Computed values

formula & symmetry & system & theory & remark & result \\
\hline
silicon-rich hydrogenated amorphous silicon nitride (SiN:H) with 13% H (modelled as Si52N56H16) & - & reaction Si-Si + HCl → Si-Cl + H-Si of one molecule with one Si-Si bond, at one 2.43 Å bond picked for a low transition state, with the attacked Si bonded to 3 N and 1 Si, and the leaving Si to 1 H, 2 N and 1 Si at angles of 106°, 110° and 117° to the bond & r2SCAN+rVV10 & barely checked against measurements; the glass is a bond-switching model; probably about 0.2 eV too low, to judge by coupled cluster on molecules; the highest of 2 saddles; the attacked bond doesn't fully break; a higher saddle may lie on the way & energy of the transition state with respect to the separated reactants (free molecule and glass) 0.78 eV; activation energy relative to the molecule's lowest-energy state next to the bond 1.24 eV \\
gaseous MoCl3F & - & - & ωB97X-D3(BJ) & - & μ 0.24 D \\
alpha-quartz GeO2 & P3121 & Al on Ge's site next to interstitial H, charge +1, spin 1/2, about C1 symmetry, nucleus: Al with 4 O at 1.69 to 1.82 Å, part of the defect, 1.82 Å from the atom with the most spin & r2SCAN on HSE06 geometries & HSE06, which gave the structure, may spread the hole too far & ²⁷Al quadrupolar coupling constant -14.4 MHz; atomic spin population (Voronoi partitioning) -0.015 electrons \\
non-crystalline Ga2O3 & - & O atom (bonded to 3 Ga; 3.71 Å from the defect) at an O vacancy holding two H (charge +2; as one H on metal and a hydroxyl; the missing O was bonded to 3 Ga; nearest metals Ga at 1.9 Å, Ga at 2.3 Å, Ga at 2.5 Å, Ga at 2.7 Å and Ga at 2.9 Å) & LAK on r2SCAN geometries & such values missed their lab check; a learned potential made the glass; the sign means little, as η is near 1 & C_Q (e²qQ/h) of ¹⁷O -4.19 MHz \\
monoclinic HfO2 & - & Nb_Hf-V_O pair, charge -3, spin 1, on the O site with 3 Hf at a mean 2.08 Å, about C1 symmetry, nucleus: O with 3 Hf at 2.07 to 2.15 Å, 2.83 Å from the atom with the most spin & DD-PBE0 on HSE06 geometries & the ground state is unsure & ¹⁷O hyperfine coupling (Axx + Ayy + Azz)/3 -7.68 MHz; axial component of the ¹⁷O hyperfine tensor, (A∥ − A_iso)/2 -1.16 MHz; ¹⁷O quadrupole coupling constant 1.72 MHz; atomic spin population (Voronoi partitioning) 0.026 electrons \\
amorphous SiO2 with 4.1 OH per nm² & - & reaction O-H* + SiH3Cl → O-SiH3* + HCl (first ligand exchange), 1.45 nm² cell & transition-state theory on HSE06-D3(BJ)//r2SCAN+rVV10 & r2SCAN+rVV10 missed its lab check on barriers; one patch of a glass that a learned potential made & log10 of the barrier-crossing rate in s⁻¹ per vacant site from the gas phase at 100 °C and 1 Torr -6.3; log10 of the barrier-crossing rate in s⁻¹ per vacant site from the gas phase at 200 °C and 1 Torr -4.8; log10 of the barrier-crossing rate in s⁻¹ per vacant site from the gas phase at 300 °C and 1 Torr -3.8; log10 of the barrier-crossing rate in s⁻¹ per vacant site from the gas phase at 400 °C and 1 Torr -3.0; log10 of the rate constant (s⁻¹) for reaction from the adsorbed state at 100 °C -3.8; log10 of the rate constant (s⁻¹) for reaction from the adsorbed state at 200 °C -0.7 \\
substitutional Ir impurity at a lattice site 1.5 Å beneath the (100) surface of W & - & - & RPBE on rescaled rev-vdW-DF2 geometries & the same calculation in rev-vdW-DF2 missed its lab check on pure metals & E_f(Ir_W) with respect to solid Ir and W 0.33 eV; E_seg (vs. equivalent site 4.6 Å deep, negative when this site is preferred) -0.17 eV \\
substitutional zinc (Zn_Al) near the interface in an amorphous Al2O3-on-In3GaZn2O8 stack, both layers amorphous & - & at a depth of 0.3 Å in amorphous In3GaZn2O8 from interface 1, 5-fold coordinated by O & HSE06 hybrid DFT & one site in one model; involves a charge at which the stack's own anions bond to each other; not converged with the cell's size; this method missed its lab check & U_eff = E(q+1) + E(q−1) − 2E(q) at q = 0 -0.07 eV \\
Cl-doped amorphous In-Ga-O (one Cl_O, In:Ga = 1:2) & - & O site, originally CN = 3 with r(O–Ga) = 1.87, 1.88, 2.04 Å & r2SCAN meta-GGA & a learned potential made the glass; not checked against measurements; one site in one model & Fermi level, counted upwards from the conduction band minimum, at which the ion takes two electrons and parts into a neutral O vacancy and a distant ion (charge +1) 0.82 eV \\
Al(N(CH3)2)2F on Al-terminated Ni2Al3(10-11) & - & - & rev-vdW-DF2 & this method missed its lab check & surface binding energy of the adsorbate, Eb (negative if bound) -3.34 eV; E_form (ref. Al(s), CH4(g), NH3(g), HF(g), H2(g)) -1.37 eV \\
gas-phase protolysis ScCp2Cl + CH3OH → Sc(CH3O)CpCl + CpH & - & - & transition-state theory with Eckart tunneling on ωB97M-V//ωB97X-D3(BJ) & this method missed its lab check on rates & decadic logarithm of the reaction rate constant in cm³ per molecule per second at 100 °C in the high-pressure limit -19.9; decadic logarithm of the reaction rate constant in cm³ per molecule per second at 200 °C in the high-pressure limit -18.9; decadic logarithm of the reaction rate constant in cm³ per molecule per second at 300 °C in the high-pressure limit -18.2; decadic logarithm of the reaction rate constant in cm³ per molecule per second at 400 °C in the high-pressure limit -17.6 \\
Ge(100)-(2×1):Br with one Br on each dimer atom & - & etch step (*Ge)2GeBr2 + Br(g) → (*Ge)GeBr3 + *Ge• (Br• breaking the Ge-Ge back bond; once the site has reacted with 1 Br2), 1.28 nm² surface cell & rev-vdW-DF2//r2SCAN+rVV10 & not checked against measurements; includes the strain of a crowded layer; its electronic state is in doubt; one ligand starts as a bridge to another atom; other bonds change too; without the halogen atom's spin-orbit coupling & reaction energy relative to the separated reactants -0.74 eV \\
amorphous Ga-Zn oxide (Ga:Zn = 1:2) & - & O atom (of a hydroxyl; neighbours Ga at 1.87 Å (which has 4 O), Zn at 2.03 Å (4 O); H at 0.976 Å; 0.98 Å from the defect) at interstitial H (charge -1; as a hydroxyl; nearest metals Ga at 2.3 Å, Zn at 2.4 Å, Ga at 2.6 Å, Ga at 2.7 Å and Zn at 2.8 Å) & r2SCAN meta-GGA & such values missed their lab check; a learned potential made the glass; it may ionize in a larger cell; metals trap two of the electrons, and in HSE06 such forms are almost never as stable as charge +1 & C_Q (e²qQ/h) of ¹⁷O 6.94 MHz; EFG tensor asymmetry 0.55 \\
aqueous cleavage of the Si-P bond of SiF3-PH2 (a cluster model of phosphorus-doped silicon) by HF & - & 3 extra explicit H2O, [etchant] = 1 M, associative pathway & ωB97M-V/SMD//B3LYP-D4 & this method missed its lab check & Gibbs free energy of the third intermediate (adduct) relative to the separated reactants at 25 °C -67.8 kJ mol⁻¹; Gibbs free energy of TS4 (Si–P cleavage and H transfer) relative to the separated reactants at 25 °C -49.8 kJ mol⁻¹; Gibbs energy ΔG of the post-reactive complex relative to the reactants at infinite separation (25 °C) -88.1 kJ mol⁻¹ \\
In2O3 (Ia-3) doped on In sites at an atomic ratio Bi/(Bi + In) = 6.25% (1.9×10²¹ cm⁻³) & - & periodic neutral impurity centers of point group -3, first coordination shell of 6 O, pristine r2SCAN lattice vectors, non-SOC calculation & LAK on r2SCAN geometries & not checked against measurements; another form is close in energy, and other methods may prefer it & v_doped/v_undoped (conduction band velocity, supercell folding corrected, at the filling level for one electron per dopant) 0.86; spectral weight of the unfolded conduction band at the hypothetical EF for n = N_dopant 80 %; projection of the conduction band onto Bi atoms at the Fermi energy for one electron per dopant atom 4.0 %; CB weight on replaced host atom (undoped, at EF for n = N_dopant) 3.5 % \\
stack of two identically oriented MoSi2N4 monolayers in the AbBcBbA BcCaCcB arrangement & - & layers pressed together at 4 GPa, registry given from bottom to top, anions as capital letters & rev-vdW-DF2 & not checked against measurements & VB edge position relative to E_vac on the upper side -5.214 eV; CBM energy referenced to the top-surface vacuum level -3.796 eV \\